First-principles data

r2SCAN meta-GGA run on SnGePb3Si3 in Cm finished: formation energy = 0.30 eV/atom